DFT results

crystal	symmetry	system	theory	result
Pd3S	Cmcm	-	vdW-DF-cx	DOS near E_F (about ±0.2 eV) 0.387 states/eV per atom
Ca2CrN2	C2/m	-	r2SCAN	DOS near E_F (about ±0.2 eV) 0.275 states/eV per atom
PtMo2Ti2	I4/mmm	-	LDA	DOS near E_F (about ±0.2 eV) 0.588 states/eV per atom
Ti3NbAl2N2	P3m1	-	r²SCAN+SOC	DOS near E_F (about ±0.2 eV) 0.443 states/eV per atom
SnGaAg2Ba	Imm2	-	HSE06	DOS near E_F (about ±0.2 eV) 0.340 states/eV per atom
Sn2CuIn	P4/mmm	-	revTPSS	DOS near E_F (about ±0.2 eV) 0.433 states/eV per atom; mean magnitude of the group velocity on the Fermi surface 10.64 10⁵ m/s
CoPt2Ni	P2/m	+2.4% biaxial strain in the (001) plane	LDA	DOS near E_F (about ±0.2 eV) 1.340 states/eV per atom; mean magnitude of the group velocity on the Fermi surface 2.867 10⁵ m/s; spin polarization near the Fermi level -65.61 %; largest on-site spin moment 1.827 μB; strain energy 21.83 meV per atom; average in-plane stress (tensile positive) 10.87 GPa
MgHg2O3	P-3m1	on the lattice of MgCd2O3	PBEsol	DOS near E_F (about ±0.2 eV) 0.201 states/eV per atom
TaGe	Fm-3m	-	PBEsol	DOS near E_F (about ±0.2 eV) 0.612 states/eV per atom; mean magnitude of the group velocity on the Fermi surface 5.992 10⁵ m/s
Ta2Nb2CN3	P3m1	-	HSE06	DOS near E_F (about ±0.2 eV) 0.352 states/eV per atom
NiRhMo2	P4/mmm	-	r2SCAN	DOS near E_F (about ±0.2 eV) 0.796 states/eV per atom; mean magnitude of the group velocity on the Fermi surface 3.669 10⁵ m/s; shear modulus (VRH average) 120.5 GPa; polycrystalline Young's modulus (Hill) 315.1 GPa; C11 355.0 GPa; C12 253.0 GPa
Ni5GeSi	P4/mmm	-	AM05	DOS near E_F (about ±0.2 eV) 0.249 states/eV per atom
Bi3Sn2Zn2As	C2	-	SG4	DOS near E_F (about ±0.2 eV) 0.070 states/eV per atom
Sc4PdNi2Cu	R-3m	+0.5% biaxial strain in the (10-10) plane	HSE06	DOS near E_F (about ±0.2 eV) 0.474 states/eV per atom; strain energy 0.457 meV per atom; average in-plane stress (tensile positive) 0.855 GPa
GaNiPdHf	F-43m	-	LDA	DOS near E_F (about ±0.2 eV) 0.628 states/eV per atom; mean magnitude of the group velocity on the Fermi surface 4.002 10⁵ m/s
GaSc3O	Pmmm	-	r2SCAN	DOS near E_F (about ±0.2 eV) 0.497 states/eV per atom; polarization-averaged intraband plasma energy 3.332 eV; ρ_0λ averaged over transport directions 18.05 10⁻¹⁶ Ω m²; total-energy difference E − E_Pm-3m 94.05 meV per atom
PMCA SnZnCu2S4	-	-1.2% biaxial strain in the (001) plane	rVV10	DOS near E_F (about ±0.2 eV) 0.109 states/eV per atom; strain energy 1.526 meV per atom; average in-plane stress (tensile positive) -0.949 GPa
AlTi2N MAX phase	-	+2% uniaxial strain along [1-100], other dimensions held	r2SCAN	DOS near E_F (about ±0.2 eV) 0.461 states/eV per atom; strain energy 5.272 meV per atom; axial stress under uniaxial loading (tensile positive) 6.359 GPa
InAg3	P-6m2	-	LDA	DOS near E_F (about ±0.2 eV) 0.231 states/eV per atom
ZrHf4	I4/m	-	r²SCAN+D3(BJ)+SOC	DOS near E_F (about ±0.2 eV) 1.323 states/eV per atom
PbSnAs2	I-42d	-	PBEsol	DOS near E_F (about ±0.2 eV) 0.185 states/eV per atom
Ti3Mo2Cu	P4/mmm	-	r2SCAN	DOS near E_F (about ±0.2 eV) 1.071 states/eV per atom
SnGe3	R-3m	+1% uniaxial strain along [11-20]	r2SCAN	DOS near E_F (about ±0.2 eV) 0.033 states/eV per atom; strain energy 0.825 meV per atom; axial stress under uniaxial loading (tensile positive) 1.016 GPa
ZnCoZr	Cmcm	+1.6% uniaxial strain along [001]	PBEsol	DOS near E_F (about ±0.2 eV) 0.592 states/eV per atom; strain energy 1.959 meV per atom; axial stress under uniaxial loading (tensile positive) 2.517 GPa